| Formula | Space group | Case | Method | Remark | Result | expt. |
|---|---|---|---|---|---|---|
| WC-type niobium(III) nitride | - | point defect V(N)^0, supercell of 36 atoms | DFT (LDA) | - | electronic DOS in a window of about ±0.4 eV centered on the Fermi energy 0.240 states/eV per atom | - |
| SnSi3 | P-4m2 | point defect Bi(Sn), 1 out of 8 | PET-MAD-S 1.6 (machine-learned potential) | - | substitutional energy 0.9 eV | - |
| ilmenite-type zinc metatitanate(0001) | - | 4.6 Å slab | PBE+U | - | electron affinity χ 2.5 eV | - |
| InAlN2(11-20) | R3m | 9.9 Å slab | HSE06@PBE | - | calculated minimum vertical band gap 1.965 eV | Al0.5In0.5N (alloy, wurtzite, P63mc): optical gap 2.56 eV (film, sputtered on sapphire, degenerate n-type 10^20-10^21 cm-3, Burstein-Moss shifted) |
| RbNaF2 | P4/mmm | - | DFT (LDA) | - | atomic volume 17 Å3/atom | - |
| Na4TaSb3O12 | P-1 | - | SevenNet-0 (machine-learned potential) | - | ΔE_mix vs. Pnma NaTaO3 and Pnma NaSbO3 -8.189 meV/atom | - |
| Hg3S2Te | C2 | point defect As(S), 1 out of 8 | revPBE+D3 | - | substitutional energy 1.1 eV | - |
| zinc-blende cadmium(II) selenide | F-43m | point defect I(Se), 1 out of 16 | PBEsol+D3(BJ) | doubtful: it includes the strain energy of another functional's geometry | substitutional energy 0.5 eV | - |
| cubic strontium difluoride(110) | - | 8.2 Å slab | HSE06@PBE | - | calculated minimum vertical band gap 7.498 eV | - |
| 2H-aluminum monophosphide(11-20) | - | 5.8 Å slab | WC | - | ionization potential 5.8 eV | - |
| Ag3PtAu2 | C2 | - | EAM (force field) | - | polycrystalline transverse sound velocity 1.549 km s⁻¹; Debye temperature ΘD from the average sound velocity 205.9 K | - |
| GeSb2Te4 | R3m | Mg substituting for Sb (site 2 of 2), 1 in 8 | rev-vdW-DF2 | - | substitutional energy -1.5 eV | - |
| AuCuSn2 | P-3m1 | (11-20) surface, 4.2 Å film | SevenNet-0 (machine-learned potential) | - | E_surf 0.5 J/m^2 | - |
| Hf3Fe3Pb2Ge | P-6 | - | SevenNet-0 (machine-learned potential) | doubtful: the cell and its end members may not have kept one structure | ΔE_mix vs. P-62m HfFeGe and P-62m HfFePb 29.90 meV/atom | - |
| In2AsSb(11-20) | P3m1 | 9.1 Å slab | DFT (LDA) | doubtful: it includes the strain energy of another functional's geometry | E_surf 0.5 J/m^2 | - |
| GaTe (gallium monotelluride) | - | point defect Ga(Te)^0 in a sheet, supercell of 36 atoms | DFT-PBEsol | doubtful | work function Φ 4.7 eV | - |